Computed values

Calculations on AsBiGa2 in I-42d, #122 with GGA-PBEsol yield a Hill-averaged shear modulus GH of 29.38 GPa, an aggregate Young's modulus Y (VRH) of 74.42 GPa, a c11 of 81.36 GPa, a c12 of 38.44 GPa and a c13 of 39.79 GPa.
With WC, we obtain for PdPt3Se3Te5 in R3, #146 a calculated band gap of 0.00 eV.